DFT results

| Formula | Space group | Case | Method | Result |
|---|---|---|---|---|
| Sc3As2S | Immm | - | DFT (r2SCAN) | elongation of the equilibrium crystal shape 1.02; particle flatness (Wulff model) 1.002; weighted surface energy of the Wulff shape 0.70 J/m²; E_f of a 5 nm nanoparticle -1.670 eV/atom; sphericity of the equilibrium crystal shape 0.81 |
| Cu2CaSiSe2S2 | C2 | - | hybrid DFT (HSE06) | computed bandgap 2.7 eV |
| Sr16MgGe14ReO48 | Fm-3m | - | r2SCANh | density ρ 6.36 g cm⁻³ |
| SmSbO4 | P21/c | (2 1 0) surface | DFT (r2SCAN) | surface formation energy 1.3 J/m² |
| Sr2IrO4 | Pbam | neutral O vacancy | DFT (r2SCAN) | ΔM_tot per vacancy 0.01 Bohr magnetons |
| Hf4C3 | C2/m | - | DFT (r2SCAN) | density ρ 12.48 g cm⁻³; energy relative to the most stable decomposition products 13 meV/atom; cohesive energy (E_coh) 7.87 eV/atom; DOS(EF) 0.29 per eV per atom |
| BaSn(BO3)2 | R-3 | - | hybrid DFT (HSE06) | computed bandgap 5.7 eV |
| Co5TaSc2B2 | P4/mbm | - | revTPSS | magnetic moment per atom 0.0 μB/atom |